Calculated properties

r2SCAN+U predicts that NaFeTeO₅H₂ (Ima2) has a magnetic moment per atom of 0.00 μ_B/atom.
r²SCAN predicts that Os₃Zr₅ (P6₃/mcm) has a magnetic moment per atom of 0.00 μ_B/atom.
PBE gives ZnRbP (P6₃/mmc) a magnetic moment per atom of 0.00 μ_B/atom.
r²SCAN predicts that Y3Mn3In2Ga (P-62m) has a magnetic moment per atom of 0.00 μ_B/atom.
PBE predicts that AuCs₃Se (Cmcm) has a magnetic moment per atom of 0.00 μ_B/atom.
r2SCAN+rVV10 gives Cu₂Co₃CaAs₃ (Cmcm) a magnetic moment per atom of 0.00 μ_B/atom.
PBE gives Lu₂BaO₄ (Cmcm) a magnetic moment per atom of 0.00 μ_B/atom.
r2SCAN+rVV10 gives ReScF₇ (I4mm) a magnetic moment per atom of 0.00 μ_B/atom.
r2SCAN+U gives CoPt2IrO6 (Imma) a magnetic moment per atom of 0.24 μ_B/atom.
r²SCAN gives PaLiO₃ (Immm) a magnetic moment per atom of 0.00 μ_B/atom.
r2SCAN+U predicts that FeB₃O₆ (P6₃/mmc) has a magnetic moment per atom of 0.00 μ_B/atom.
HSE06+D3 gives Th₂BaSeS₄ (I4/mcm) a magnetic moment per atom of 0.00 μ_B/atom.
r²SCAN predicts that Fe₃Sr₂O₆Te (I4/mmm) has a magnetic moment per atom of 0.00 μ_B/atom.
PBE predicts that TiPdGe (P-62m) has a magnetic moment per atom of 0.00 μ_B/atom.
r²SCAN gives WOsLiO₆ (P4̄2₁m) a magnetic moment per atom of 0.00 μ_B/atom.
r²SCAN gives PtMgLiP (F4̄3m) a magnetic moment per atom of 0.00 μ_B/atom.
r2SCAN+U gives NiO(OH) (Pmn21) a magnetic moment per atom of 0.25 μ_B/atom.
r2SCAN+U+rVV10 predicts that Rb2CoI4 (I-42m) has a magnetic moment per atom of 0.43 μ_B/atom.
r²SCAN gives GaCuNa₂F₇ (Imma) a magnetic moment per atom of 0.00 μ_B/atom.
PBE gives EuRbF₃ (Pnma) a magnetic moment per atom of 1.39 μ_B/atom.
r²SCAN predicts that VRuO₄ (Cm) (remark: the magnetic order is undecided) has a magnetic moment per atom of 0.00 μ_B/atom.
r2SCAN+U gives KMn2O(BO3) (C2) a magnetic moment per atom of 0.00 μ_B/atom.
r²SCAN gives Dy2S3 (R32) (remark: 4f moments left out) a magnetic moment per atom of 0.00 μ_B/atom.
PBE predicts that sodium aluminum hydride (NaAlH₄) (P1̄) has a magnetic moment per atom of 0.00 μ_B/atom.
r2SCAN+rVV10 gives BeTl₂Cl₄ (I4̄2m) a magnetic moment per atom of 0.00 μ_B/atom.
r²SCAN gives PdSr₂O₂F₂ (I4/mmm) a magnetic moment per atom of 0.00 μ_B/atom.
r²SCAN gives Sn₂InCsS₆ (P3̄1m) a magnetic moment per atom of 0.00 μ_B/atom.
r²SCAN gives ThAsO₄Cl (Cmcm) a magnetic moment per atom of 0.00 μ_B/atom.
r²SCAN gives Ni₂CuLiO₄ (P1̄) a magnetic moment per atom of 0.00 μ_B/atom.
PBE gives Y₂NaF₇ (Cmc2₁) a magnetic moment per atom of 0.00 μ_B/atom.
r²SCAN gives SnRhSr (P4/nmm) a magnetic moment per atom of 0.00 μ_B/atom.
r²SCAN predicts that AlPtZr (P6̄m2) has a magnetic moment per atom of 0.00 μ_B/atom.